Task: estimate the binary-encounter-Bethe (BEB) theory on G0W0 levels//ωB97X-D3(BJ) result for gaseous SiEt3Cl (name: chlorotriethylsilane) (remark: not checked against measurements).
Answer: total electron ionization cross section at 12 eV 0.481 Å², total electron ionization cross section at 15 eV 3.11 Å², total electron ionization cross section at 20 eV 9.05 Å², total electron ionization cross section at 30 eV 17.5 Å², total electron ionization cross section at 50 eV 23.9 Å² and total electron ionization cross section at 70 eV 25.0 Å²

Q: What does binary-encounter-Bethe (BEB) theory on G0W0 levels//ωB97X-D3(BJ) give for gaseous Ni(OH)2 (name: dihydroxonickel) (remark: not checked against measurements)?
A: The total electron ionization cross section at 12 eV is 0.118 Å², the total electron ionization cross section at 15 eV is 0.904 Å², the total electron ionization cross section at 20 eV is 2.34 Å², the total electron ionization cross section at 30 eV is 4.45 Å², the total electron ionization cross section at 50 eV is 6.60 Å² and the total electron ionization cross section at 70 eV is 7.41 Å².

Q: What does binary-encounter-Bethe (BEB) theory on G0W0 levels//ωB97X-D3(BJ) give for gaseous RuOCl2 (name: dichlorooxoruthenium) (remark: not checked against measurements; a ground state's spin is unsure)?
A: The total electron ionization cross section at 12 eV is 0.354 Å², the total electron ionization cross section at 15 eV is 1.91 Å², the total electron ionization cross section at 20 eV is 4.93 Å², the total electron ionization cross section at 30 eV is 9.03 Å², the total electron ionization cross section at 50 eV is 12.4 Å² and the total electron ionization cross section at 70 eV is 13.2 Å².

Task: estimate the binary-encounter-Bethe (BEB) theory on G0W0 levels//ωB97X-D3(BJ) result for gaseous Ta(tBu)F4 (name: (tert-butyl)tetrafluorotantalum) (remark: not checked against measurements).
Answer: total electron ionization cross section at 12 eV 0.178 Å², total electron ionization cross section at 15 eV 1.03 Å², total electron ionization cross section at 20 eV 4.76 Å², total electron ionization cross section at 30 eV 11.1 Å², total electron ionization cross section at 50 eV 17.0 Å² and total electron ionization cross section at 70 eV 19.0 Å²

Task: estimate the binary-encounter-Bethe (BEB) theory on G0W0 levels//ωB97X-D3(BJ) result for gaseous COCl2 (name: carbonyl chloride) (remark: not checked against measurements).
Answer: total electron ionization cross section at 12 eV 0.00208 Å², total electron ionization cross section at 15 eV 0.801 Å², total electron ionization cross section at 20 eV 2.72 Å², total electron ionization cross section at 30 eV 5.79 Å², total electron ionization cross section at 50 eV 8.55 Å² and total electron ionization cross section at 70 eV 9.25 Å²

Task: estimate the binary-encounter-Bethe (BEB) theory on Hartree-Fock orbitals with an ωB97M-V threshold result for gaseous IrCl3Br (name: bromotrichloroiridium) (remark: not checked against measurements; a ground state's spin is unsure).
Answer: total electron ionization cross section at 12 eV 0.162 Å²

Task: estimate the binary-encounter-Bethe (BEB) theory on G0W0 levels//ωB97X-D3(BJ) result for gaseous B(SiH3)3 (name: tris(silyl)borane) (remark: not checked against measurements).
Answer: total electron ionization cross section at 12 eV 0.578 Å², total electron ionization cross section at 15 eV 3.03 Å², total electron ionization cross section at 20 eV 7.47 Å², total electron ionization cross section at 30 eV 13.1 Å², total electron ionization cross section at 50 eV 16.3 Å² and total electron ionization cross section at 70 eV 16.2 Å²

Task: estimate the binary-encounter-Bethe (BEB) theory on G0W0 levels//ωB97X-D3(BJ) result for gaseous AlMe(OMe)2 (name: dimethoxo(methyl)aluminium) (remark: not checked against measurements).
Answer: total electron ionization cross section at 12 eV 0.387 Å², total electron ionization cross section at 15 eV 1.75 Å², total electron ionization cross section at 20 eV 5.20 Å², total electron ionization cross section at 30 eV 10.3 Å², total electron ionization cross section at 50 eV 14.6 Å² and total electron ionization cross section at 70 eV 15.6 Å²

Task: estimate the binary-encounter-Bethe (BEB) theory on G0W0 levels//ωB97X-D3(BJ) result for gaseous TiCl3(OCH2CF3) (name: trichloro(2,2,2-trifluoroethoxo)titanium) (remark: not checked against measurements).
Answer: total electron ionization cross section at 12 eV 0.0776 Å², total electron ionization cross section at 15 eV 2.00 Å², total electron ionization cross section at 20 eV 6.36 Å², total electron ionization cross section at 30 eV 13.3 Å², total electron ionization cross section at 50 eV 19.6 Å² and total electron ionization cross section at 70 eV 21.5 Å²